We ran vdW-DF-C09 on Zn5SSe3Te in R3m (on the lattice of Sn5SSe3Te) and found that its density of states within about 0.2 eV of the Fermi energy is 0.540 states/eV per atom.
We ran r2SCAN on RbCsAu4P2 in I-4m2 and found that its polycrystalline transverse sound velocity is 0.834 km/s and its ΘD (elastic) is 88.06 K.
When TaNbTiSi6 in P2 is calculated with PET-MAD-S 1.6 (machine-learned potential), the min. optical phonon freq. at Γ (imag. as negative) is 149.5 cm-1.
We ran MACE-MPA-0 (machine-learned potential) on ScZrGe2As2 in P4mm (remark: without LO-TO splitting) and found that its highest optical phonon frequency at Γ is 229 cm-1.
When Pt2AuCu in P4/mmm is calculated with r2SCAN, the volume per atom is 15 A^3/atom.
When ScTi2B6 in P6/mmm is calculated with PET-OMat-S (machine-learned potential), the min. optical phonon freq. at Γ (imag. as negative) is 305.3 cm-1.
We ran HSE06 on Sr2AuAl in R3m and found that its volume per atom is 36 A^3/atom.
We ran GW (G₀W₀@r²SCAN) on BeAlSiPN2 in Cc and found that its calculated band gap is 2.7 eV.
We ran r2SCAN on Y2LuAlO6 in R-3 (biaxially strained by +2% in the (10-10) plane, cell otherwise fixed) and found that its min. optical phonon freq. at Γ (imag. as negative) is 131.4 cm-1, its ε∞ (isotropic average) is 3.935 and its directionally averaged long-wavelength refractive index is 1.984.
When Ti3HfIn2 in P4/mmm is calculated with PBEsol (remark: doubtful), the ρph(300 K) along c is 69.18 μΩ-cm.
When MgV2O6 in C2/m (-0.8% biaxial strain in the (010) plane) is calculated with HSE06, the longest V–X distance (X = first-shell neighbor) is 2.013 Å.
We ran r2SCAN on Al4P2AsSb in R3m (biaxially strained by +1.5% in the (0001) plane) and found that its strain component in the direction normal to (0001) is -0.712 %.
We ran PET-OMat-S (machine-learned potential) on Cd4Co in I4/m (biaxially strained by +1.5% in the (001) plane) and found that its min. optical phonon freq. at Γ (imag. as negative) is 34.37 cm-1.
When CsCuSe in Cmcm (uniaxial strain ε = +1.2% along [100]) is calculated with r2SCAN, the E_strained − E_unstrained is 0.286 meV atom⁻¹ and the uniaxial tensile stress (negative in compression) is 0.209 GPa.
We ran HSE06 on Lu2TaNbSe8 in P2 and found that its density is 7.114 g/cm³, its average nearest-neighbor distance ⟨dNN⟩ is 2.563 Å, its unit-cell edge length a is 6.484 Å, its b is 6.912 Å, its length of lattice vector c is 6.732 Å and its conventional unit-cell parameter β is 103.8 °.
We ran optB86b-vdW on PbSiGe6 in I-4 (+2% biaxial strain in the (001) plane) and found that its calculated band gap is 0.0 eV.